Crystal & Symmetry & Case & Method & Remark & Result \\
\hline
LaTa$_{3}$O$_{9}$ & Pnma, No. 62 & W substitutional on Ta (W$_\text{Ta}$), site 4a: 0 0 0 & r2SCAN with HSE06 band edges & further charges may be stable & zero phonon line (hole capture at charge 0) 3.27 eV \\
hexagonal antiperovskite Ba$_{3}$SbN & P6$_{3}$/mmc, No. 194 & O substitutional on Sb (O$_\text{Sb}$) & r2SCAN+rVV10 with HSE06 band edges & further charges may be stable & zero phonon line (hole capture at charge 0) 0.74 eV; relaxation energy (hole capture at charge 0) 0.31 eV; emission peak if radiative (hole capture at charge 0) 0.43 eV; emission width at 300 K (hole capture at charge 0) 0.31 eV \\
Li$_{2}$GeO$_{3}$ & Cmc2$_{1}$, No. 36 & Li-on-Ge antisite defect (Li$_\text{Ge}$) & r2SCAN with HSE06 band edges & - & zero phonon line (hole capture at charge -1) 2.99 eV \\
Ba2LaTaO6 & C2/m & W on Ta's site & r2SCAN with HSE06 band edges & further charges may be stable & zero phonon line (hole capture at charge 0) 4.04 eV \\